With Boltzmann transport at a constant relaxation time (r2SCAN's bands fitted to HSE06's, with spin-orbit coupling), we obtain for In3S2 (C2/m) (temperature: 900, bands: hse06, doping: 19) an n-type Seebeck coefficient S (10¹⁹ cm⁻³, 900 K, CRTA) of -410 μV/K, a conductivity mass of electrons (n = 10¹⁹ cm⁻³, T = 900 K) of 0.46 m_0, a Nv*K* (n-type, 10¹⁹ cm⁻³, 900 K) of 2.3, a (S²σ)_max for electron doping (CRTA, τ = 10 fs, T = 900 K) of 33.8 μW/(cm K²), a maximum n-type power factor along the best axis at 900 K (τ = 10 fs) of 45.4 μW/(cm K²) and a ratio of the maximum n-type power factor along the best axis to the worst-axis power factor at the same carrier concentration and 900 K of 1.7.
Calculations on ordered Cd₀.₅Zn₀.₅As₂ (#76) (temperature: 900, bands: hse06, doping: 19) with Boltzmann transport at a constant relaxation time (r2SCAN's bands fitted to HSE06's, with spin-orbit coupling) yield an n-type Seebeck coefficient S (10¹⁹ cm⁻³, 900 K, CRTA) of -470 μV/K, a conductivity mass of electrons (n = 10¹⁹ cm⁻³, T = 900 K) of 0.61 m_0, a Nv*K* (n-type, 10¹⁹ cm⁻³, 900 K) of 3.1, a (S²σ)_max for electron doping (CRTA, τ = 10 fs, T = 900 K) of 48.2 μW/(cm K²), a maximum n-type power factor along the best axis at 900 K (τ = 10 fs) of 64.1 μW/(cm K²) and a ratio of the maximum n-type power factor along the best axis to the worst-axis power factor at the same carrier concentration and 900 K of 3.8.
With Boltzmann transport at a constant relaxation time (r2SCAN's bands fitted to HSE06's, with spin-orbit coupling), we obtain for ordered SnTe₀.₅S₀.₅ (#31) (temperature: 900, bands: hse06, doping: 19) an n-type Seebeck coefficient S (10¹⁹ cm⁻³, 900 K, CRTA) of -459 μV/K, a conductivity mass of electrons (n = 10¹⁹ cm⁻³, T = 900 K) of 0.44 m_0, a Nv*K* (n-type, 10¹⁹ cm⁻³, 900 K) of 4.6, a (S²σ)_max for electron doping (CRTA, τ = 10 fs, T = 900 K) of 78.5 μW/(cm K²), a maximum n-type power factor along the best axis at 900 K (τ = 10 fs) of 140.2 μW/(cm K²) and a ratio of the maximum n-type power factor along the best axis to the worst-axis power factor at the same carrier concentration and 900 K of 3.4.
Calculations on ordered Mg₃As₁.₅P₀.₅ (#164) (temperature: 900, bands: hse06, doping: 19) with Boltzmann transport at a constant relaxation time (r2SCAN's bands fitted to HSE06's, with spin-orbit coupling) yield an n-type Seebeck coefficient S (10¹⁹ cm⁻³, 900 K, CRTA) of -473 μV/K, a conductivity mass of electrons (n = 10¹⁹ cm⁻³, T = 900 K) of 0.33 m_0, a Nv*K* (n-type, 10¹⁹ cm⁻³, 900 K) of 8.0, a (S²σ)_max for electron doping (CRTA, τ = 10 fs, T = 900 K) of 106.4 μW/(cm K²), a maximum n-type power factor along the best axis at 900 K (τ = 10 fs) of 126.0 μW/(cm K²) and a ratio of the maximum n-type power factor along the best axis to the worst-axis power factor at the same carrier concentration and 900 K of 1.8.
With Boltzmann transport at a constant relaxation time (r2SCAN's bands fitted to HSE06's, with spin-orbit coupling), we obtain for Cu₂MoO₄ (#13) (temperature: 900, bands: hse06, doping: 19) an n-type Seebeck coefficient S (10¹⁹ cm⁻³, 900 K, CRTA) of -622 μV/K, a conductivity mass of electrons (n = 10¹⁹ cm⁻³, T = 900 K) of 3.55 m_0, a Nv*K* (n-type, 10¹⁹ cm⁻³, 900 K) of 1.3, a (S²σ)_max for electron doping (CRTA, τ = 10 fs, T = 900 K) of 37.9 μW/(cm K²), a maximum n-type power factor along the best axis at 900 K (τ = 10 fs) of 52.4 μW/(cm K²) and a ratio of the maximum n-type power factor along the best axis to the worst-axis power factor at the same carrier concentration and 900 K of 2.1.
With a constant relaxation time in r2SCAN with spin-orbit coupling, we obtain for ordered Mg₀.₅Cd₀.₅Te₂ (#148) (temperature: 900, doping: 19) an n-type Seebeck coefficient S (10¹⁹ cm⁻³, 900 K, CRTA) of -505 μV/K and a S (p = 10¹⁹ cm⁻³, T = 900 K, constant τ) of 475 μV/K.
With Boltzmann transport at a constant relaxation time (r2SCAN's bands fitted to HSE06's, with spin-orbit coupling), we obtain for Zn₄SbAsI₂ (#121) (temperature: 900, bands: hse06, doping: 19) an n-type Seebeck coefficient S (10¹⁹ cm⁻³, 900 K, CRTA) of -329 μV/K, a conductivity mass of electrons (n = 10¹⁹ cm⁻³, T = 900 K) of 0.29 m_0, a Nv*K* (n-type, 10¹⁹ cm⁻³, 900 K) of 1.8, a (S²σ)_max for electron doping (CRTA, τ = 10 fs, T = 900 K) of 37.8 μW/(cm K²), a maximum n-type power factor along the best axis at 900 K (τ = 10 fs) of 38.5 μW/(cm K²) and a ratio of the maximum n-type power factor along the best axis to the worst-axis power factor at the same carrier concentration and 900 K of 1.0.
Calculations on ScGeSbTe4 (Pnma) (temperature: 900, bands: hse06, doping: 19) with Boltzmann transport at a constant relaxation time (r2SCAN's bands fitted to HSE06's, with spin-orbit coupling) yield an n-type Seebeck coefficient S (10¹⁹ cm⁻³, 900 K, CRTA) of -408 μV/K, a conductivity mass of electrons (n = 10¹⁹ cm⁻³, T = 900 K) of 0.34 m_0, a Nv*K* (n-type, 10¹⁹ cm⁻³, 900 K) of 9.3, a (S²σ)_max for electron doping (CRTA, τ = 10 fs, T = 900 K) of 115.3 μW/(cm K²), a maximum n-type power factor along the best axis at 900 K (τ = 10 fs) of 190.2 μW/(cm K²) and a ratio of the maximum n-type power factor along the best axis to the worst-axis power factor at the same carrier concentration and 900 K of 11.0.